Simulation summary

Formula & Symmetry & Method & Magnetic moment [μB/atom] \\
\hline
Ca$_{7}$SnV$_{8}$O$_{16}$ & C2 & DFT-HSE06 & 0.0 \\